Computed values

| crystal | method | remark | result |
|---|---|---|---|
| hafnium silicate/crystalline molybdenum interface, with 2 interfacial O atoms per nm² | DFT-r2SCAN | a learned potential made the glass | vacuum work function of the separated metal slab 4.756 eV; work per unit area to separate the interface without relaxation 1.104 J/m2 |
| alumina/BiSn interface | DFT-r2SCAN | a learned potential made the glass | vacuum work function of the separated metal slab 4.100 eV; work per unit area to separate the interface without relaxation 0.341 J/m2 |
| zirconia/crystalline niobium interface, with 2 interfacial O atoms per nm² | DFT-r2SCAN | a learned potential made the glass | vacuum work function of the separated metal slab 4.572 eV; work per unit area to separate the interface without relaxation 3.033 J/m2 |
| AuTi on amorphous HfSiO4 | DFT-r2SCAN | a learned potential made the glass | vacuum work function of the separated metal slab 3.678 eV; work per unit area to separate the interface without relaxation 1.751 J/m2 |
| zirconia/crystalline Pt<sub>3</sub>Ta interface, with 7 interfacial O atoms per nm² | DFT-r2SCAN | a learned potential made the glass | vacuum work function of the separated metal slab 5.954 eV; work per unit area to separate the interface without relaxation 3.410 J/m2 |
| hafnium oxide/largely disordered MoSr interface, with 7 interfacial O atoms per nm² | DFT-r2SCAN | a learned potential made the glass | vacuum work function of the separated metal slab 2.873 eV |
| hafnium oxide/Zr<sub>3</sub>Pd interface | DFT-r2SCAN | a learned potential made the glass | vacuum work function of the separated metal slab 3.388 eV; work per unit area to separate the interface without relaxation 3.404 J/m2 |
| hafnium silicate/IrNi interface | DFT-r2SCAN | a learned potential made the glass | vacuum work function of the separated metal slab 4.698 eV; work per unit area to separate the interface without relaxation 1.123 J/m2 |
| Nb3Mo on amorphous Al2O3 | DFT-r2SCAN | a learned potential made the glass | vacuum work function of the separated metal slab 3.835 eV; work per unit area to separate the interface without relaxation 2.781 J/m2 |
| hafnium silicate/crystalline hafnium carbide interface | DFT-r2SCAN | a learned potential made the glass | vacuum work function of the separated metal slab 3.995 eV; work per unit area to separate the interface without relaxation 1.177 J/m2 |
| hafnium silicate/crystalline MoPt interface, with 4.5 interfacial O atoms per nm² | DFT-r2SCAN | a learned potential made the glass | vacuum work function of the separated metal slab 5.676 eV; work per unit area to separate the interface without relaxation 1.872 J/m2 |
| crystalline Ag on amorphous HfO2 with 7 O/nm² between them | DFT-r2SCAN | a learned potential made the glass | vacuum work function of the separated metal slab 5.325 eV; work per unit area to separate the interface without relaxation 3.218 J/m2 |
| hafnium oxide/HfMn interface | DFT-r2SCAN | a learned potential made the glass | vacuum work function of the separated metal slab 3.481 eV; work per unit area to separate the interface without relaxation 3.630 J/m2 |
| alumina/crystalline VW interface | DFT-r2SCAN | a learned potential made the glass | vacuum work function of the separated metal slab 4.826 eV; work per unit area to separate the interface without relaxation 2.902 J/m2 |
| hafnium silicate/BaMg interface | DFT-r2SCAN | a learned potential made the glass | vacuum work function of the separated metal slab 2.349 eV |
| hafnium oxide/crystalline Ti<sub>3</sub>W interface, with 4.5 interfacial O atoms per nm² | DFT-r2SCAN | a learned potential made the glass | vacuum work function of the separated metal slab 4.216 eV; work per unit area to separate the interface without relaxation 3.224 J/m2 |
| HfPd on amorphous ZrO2 | DFT-r2SCAN | a learned potential made the glass | vacuum work function of the separated metal slab 3.688 eV; work per unit area to separate the interface without relaxation 3.544 J/m2 |
| zirconia/crystalline TaTc interface, with 2 interfacial O atoms per nm² | DFT-r2SCAN | a learned potential made the glass | vacuum work function of the separated metal slab 4.865 eV; work per unit area to separate the interface without relaxation 3.263 J/m2 |
| alumina/HfZr interface | DFT-r2SCAN | a learned potential made the glass | vacuum work function of the separated metal slab 3.483 eV; work per unit area to separate the interface without relaxation 3.800 J/m2 |
| hafnium silicate/largely disordered Ca<sub>3</sub>Zr interface, with 4.5 interfacial O atoms per nm² | DFT-r2SCAN | a learned potential made the glass | vacuum work function of the separated metal slab 2.830 eV |
| zirconia/crystalline NbW interface | DFT-r2SCAN | a learned potential made the glass | vacuum work function of the separated metal slab 4.631 eV; work per unit area to separate the interface without relaxation 3.179 J/m2 |
| crystalline Ni3Ti on amorphous HfSiO4 with 2 O/nm² between them | DFT-r2SCAN | a learned potential made the glass | vacuum work function of the separated metal slab 4.386 eV; work per unit area to separate the interface without relaxation 2.355 J/m2 |
| zirconia/largely disordered AlTl interface | DFT-r2SCAN | a learned potential made the glass | vacuum work function of the separated metal slab 3.961 eV; work per unit area to separate the interface without relaxation 1.245 J/m2 |
| hafnium oxide/crystalline Au<sub>3</sub>Pd interface, with 7 interfacial O atoms per nm² | DFT-r2SCAN | a learned potential made the glass | vacuum work function of the separated metal slab 6.437 eV; work per unit area to separate the interface without relaxation 2.390 J/m2 |
| hafnium oxide/largely disordered Ba<sub>3</sub>Pt interface, with 2 interfacial O atoms per nm² | DFT-r2SCAN | a learned potential made the glass | vacuum work function of the separated metal slab 2.546 eV; work per unit area to separate the interface without relaxation 2.767 J/m2 |
| hafnium oxide/crystalline Nb<sub>3</sub>TaN<sub>4</sub> interface, with 2 interfacial O atoms per nm² | DFT-r2SCAN | a learned potential made the glass | vacuum work function of the separated metal slab 5.104 eV; work per unit area to separate the interface without relaxation 4.070 J/m2 |
| Pt on amorphous ZrO2 | DFT-r2SCAN | a learned potential made the glass | vacuum work function of the separated metal slab 5.358 eV; work per unit area to separate the interface without relaxation 1.408 J/m2 |
| zirconia/crystalline Ti<sub>3</sub>Hf interface, with 4.5 interfacial O atoms per nm² | DFT-r2SCAN | a learned potential made the glass | vacuum work function of the separated metal slab 4.119 eV; work per unit area to separate the interface without relaxation 4.699 J/m2 |
| alumina/Ni<sub>3</sub>Ti interface | DFT-r2SCAN | a learned potential made the glass | vacuum work function of the separated metal slab 4.015 eV; work per unit area to separate the interface without relaxation 2.022 J/m2 |
| hafnium oxide/crystalline PtV interface, with 7 interfacial O atoms per nm² | DFT-r2SCAN | a learned potential made the glass | vacuum work function of the separated metal slab 5.830 eV; work per unit area to separate the interface without relaxation 2.886 J/m2 |
| zirconia/crystalline cadmium interface | DFT-r2SCAN | a learned potential made the glass | vacuum work function of the separated metal slab 4.040 eV; work per unit area to separate the interface without relaxation 0.343 J/m2 |
| hafnium oxide/crystalline NbPt interface | DFT-r2SCAN | a learned potential made the glass | vacuum work function of the separated metal slab 4.484 eV; work per unit area to separate the interface without relaxation 3.556 J/m2 |